Computed values

barium gallate (BaGa$_2$O$_4$) (space group Cc, no. 9) | r2SCAN meta-GGA | calculated largest spacing between adjacent energy levels near the Fermi level 3.570 eV | calculated energy gap between occupied and unoccupied states 3.570 eV
Au1 Hf1 In1 (space group F$\bar{4}$3m, no. 216), point defect Ag$_{Au}$, on 1 of 16 sublattice sites | HSE06 hybrid DFT | calculated largest spacing between adjacent energy levels near the Fermi level 0.595 eV | calculated energy gap between occupied and unoccupied states 0.595 eV
Sb2Se2Te (space group R-3m), Ru substituting for Sb, 1 in 14 | r2SCAN meta-GGA | calculated largest spacing between adjacent energy levels near the Fermi level 0.348 eV | calculated energy gap between occupied and unoccupied states 0.000 eV
Al1 As2 Ga2 P1 (space group P3m1, no. 156), point defect v$_{Al}^{×}$ (next to 1 As and 3 P), calculated in a cell of 48 atoms | HSE06 hybrid DFT (remark: doubtful: the moment doesn't fit the electron count, so bands are partly filled on this k-mesh) | calculated largest spacing between adjacent energy levels near the Fermi level 0.642 eV | calculated energy gap between occupied and unoccupied states 0.000 eV | total magnetic moment per cell 1.5 Bohr magnetons | maximum atom-resolved spin moment 0.238 Bohr magnetons
YScTl2Te4 (space group P2/m), neutral Te vacancy (next to 1 Sc, 3 Tl and 2 Y), 32-atom cell | revM06 (remark: doubtful) | calculated largest spacing between adjacent energy levels near the Fermi level 1.904 eV
Ta2O5 (space group Pmmn), Zr substituting for Ta, 25% Zr | HSE06 hybrid DFT | calculated largest spacing between adjacent energy levels near the Fermi level 2.238 eV | calculated energy gap between occupied and unoccupied states 0.000 eV | total magnetic moment per cell 1 Bohr magnetons | maximum atom-resolved spin moment 0.311 Bohr magnetons; vs lab value: Ta2O5 (phase not stated): band gap = 4.0 eV (n-type)
Ba1 Cu1 O7 P2 (space group P$\bar{1}$, no. 2), point defect Sr$_{Ba}$, on 1 of 4 sublattice sites | HSE12 (remark: doubtful) | calculated largest spacing between adjacent energy levels near the Fermi level 4.982 eV
InAl4Te7 (space group Pmn21) | HSE06 hybrid DFT | calculated largest spacing between adjacent energy levels near the Fermi level 1.881 eV | calculated energy gap between occupied and unoccupied states 0.000 eV
O5 Sc2 Zn2 (space group R3m, no. 160), point defect v$_{O}^{×}$ (site 1 of 5), calculated in a cell of 36 atoms | HSE06 hybrid DFT | calculated largest spacing between adjacent energy levels near the Fermi level 1.754 eV | calculated energy gap between occupied and unoccupied states 1.648 eV
InGa2As3 (space group P-4m2), Al substituting for Ga (site 2 of 3), 1 in 8 | DD-RSH-CAM | calculated largest spacing between adjacent energy levels near the Fermi level 0.942 eV | calculated energy gap between occupied and unoccupied states 0.942 eV
zinc-blende mercuric selenide | PBE0-1/3 | calculated largest spacing between adjacent energy levels near the Fermi level 0.858 eV | calculated energy gap between occupied and unoccupied states 0.858 eV; vs lab value: band gap = 0.0 eV (zero-gap material)
ordered Mg$_{0.75}$Cd$_{0.25}$S (space group P$\bar{4}$3m, no. 215), point defect Tl$_{Cd}$, on 1 of 8 sublattice sites | M06-2X (remark: doubtful) | calculated largest spacing between adjacent energy levels near the Fermi level 3.136 eV